Task: estimate the DFT-r2SCAN result for InGaO₃ II ([1-100]–[0001] shear strain: +2.25%).
Answer: elastic strain energy 1.827 meV per atom and shear stress component 2.251 GPa